Simulation summary

Compound	Symmetry	System	Theory	Remark	Distance from the Sn atom to its nearest neighbour, Te (charge +2) [Å]	Displacement of the Sn atom from the lattice site (charge +2) [Å]	Distance from the Sn atom to its nearest neighbour, Sb (charge 0) [Å]	Displacement of the Sn atom from the lattice site (charge 0) [Å]	Distance from the Sn atom to its nearest neighbour, Sb (charge -2) [Å]	Displacement of the Sn atom from the lattice site (charge -2) [Å]
BiSbTe3	P2/m, No. 10	substitutional Sn impurity at the Te site, ordered-alloy host, defect on the 2n Wyckoff position with 1 Sb and 2 Bi neighbours (mean distance 3.04 Å)	r2SCAN+rVV10	this charge state isn't settled	2.96	0.91	2.98	0.39	3.00	0.43